## TaN (P-6m2), dissolved Mo, rich limits set by the pure elements or spontaneous vacancies, ignoring other compounds
PBEsol on r²SCAN geometries results
remark: not checked against measurements; a lower, disordered structure isn't counted; this route is in doubt
equilibrium activation energy for diffusion by the interstitial mechanism, relative to its most stable site (Ta-rich limit): 14.09 eV
equilibrium activation energy for diffusion by the interstitial mechanism, relative to its most stable site (N-rich limit): 16.75 eV

## gaseous AlMe2Cl, name: chlorodimethylaluminium (DMAC)
binary-encounter-Bethe (BEB) theory on Hartree-Fock orbitals with an ωB97M-V threshold results
remark: not checked against measurements
total electron ionization cross section at 12 eV: 0.259 Å²
total electron ionization cross section at 15 eV: 1.40 Å²
total electron ionization cross section at 20 eV: 4.50 Å²
total electron ionization cross section at 30 eV: 8.47 Å²
total electron ionization cross section at 50 eV: 11.5 Å²
total electron ionization cross section at 70 eV: 12.0 Å²